First-principles data

CdCuF₆Rh in P4₂nm was studied in DFT (r2SCAN), where its electron effective mass in the ab plane equals 1.3 m_e and its electron m* (∥ c) equals 34 m_e. Within r2SCAN+U, NaNi2CoO6 in C2/m is found to have an absolute value of the nuclear quadrupole coupling constant of nickel of 4.20 MHz, a highest nuclear quadrupole resonance frequency of nickel of 2.17 MHz, an EFG tensor eigenvalue V_zz for Co of 1.99 ×10²¹ V/m², an EFG asymmetry parameter η at the Co site of 0.47, an absolute value of the nuclear quadrupole coupling constant of cobalt of 20.2 MHz and a highest nuclear quadrupole resonance frequency of cobalt of 4.23 MHz. Within r2SCAN+U+rVV10, Cl₆Cs₂LiMn in C2/m is found to have an asymptotic Curie temperature of 17 K. Y4InSi in P21/m was studied in DFT (r2SCAN), where its mean atomic volume equals 27 Å³ per atom. Ga₈Yb₃ in Immm was studied in DFT (r2SCAN), where its per-atom electron population of the occupied Yb(5d) states equals 1.7, its DOS-weighted average of E − E_F over occupied Yb 5d states equals -3.57 eV, its per-atom electron population of the occupied Yb(4f) states equals 13.7, its DOS-weighted average of E − E_F over occupied Yb 4f states equals -0.32 eV, its per-atom electron population of the occupied Ga(4s) states equals 0.9 and its DOS-weighted average of E − E_F over occupied Ga 4s states equals -7.04 eV. Within r2SCAN shifted to the HSE06 gap, Li2RaSe2 in I4/mmm is found to have a n_∞ of 2.23, a clamped-ion dielectric permittivity ε(∞) of 4.96, a real refractive index (589 nm) of 2.34, a static electronic birefringence of 0.008, an optical birefringence at 589 nm of 0.017 and an Abbe number V_d of 15. AgLa₂Ni in P4/mmm was studied in DFT (r2SCAN), where its formation energy per atom equals -0.2 eV atom⁻¹. Within r2SCAN+U+rVV10, Cl₈CrTl₂U in P1̄ is found to have a 300 K effective density of valence-band states N_V of 8.5e+20 cm⁻³, an energy separation to the next valence band of the same spin of 0.13 eV and a splitting between the highest spin-up and highest spin-down valence states of 1.27 eV. Within DFT (r2SCAN), K₃O₃PS in R3c is found to have an elastic stiffness constant C11 of 53.0 GPa, an elastic stiffness constant C12 of 20.5 GPa, an elastic stiffness constant C13 of 22.4 GPa, an elastic stiffness constant C33 of 41.8 GPa, an elastic stiffness constant C44 of 17.2 GPa and an elastic stiffness constant C14 of 1.0 GPa. Sc3Co2Ge7 in Cmmm was studied in DFT (r2SCAN), where its ρλ figure of merit along the worst transport axis equals 39.8 ×10⁻¹⁶ Ω m². (C₈H₁₄N₂)Br₂ in P1̄ was studied in r2SCAN+rVV10, where its EFG tensor eigenvalue V_zz for N equals 1.94 ×10²¹ V/m², its EFG asymmetry parameter η at the N site equals 0.18, its absolute value of the nuclear quadrupole coupling constant of nitrogen equals 0.958 MHz, its highest nuclear quadrupole resonance frequency of nitrogen equals 0.762 MHz, its EFG tensor eigenvalue V_zz for Br equals -5.61 ×10²¹ V/m² and its EFG asymmetry parameter η at the Br site equals 0.27. Ga₃HfNi₁₂ in P4/mmm was studied in DFT (r2SCAN), where its ρλ figure of merit along the worst transport axis equals 35.3 ×10⁻¹⁶ Ω m² and its degree of transport spin polarisation equals 11 %.